First-principles data

At the r2SCAN ΔSCF level, an O atom (neighbours Ga at 1.91 Å (which has 5 O), In at 2.07 Å (5 O), In at 2.12 Å (5 O); 2.42 Å from the defect) at an O vacancy (charge +2; the missing O was bonded to 3 In and 1 Zn; nearest metals In at 2.2 Å, In at 2.3 Å, In at 2.6 Å, Zn at 2.7 Å and Ga at 3.1 Å) in InGaZnO4 (amorphous, quench rate = 3 K/ps) (remark: not checked against measurements; a learned potential made the glass; without the cell's charged background, about 0.2 eV higher per unit of positive charge) shows a core-level O 1s binding-energy shift (relative to its element's mean in the defect-free film) of 0.09 eV.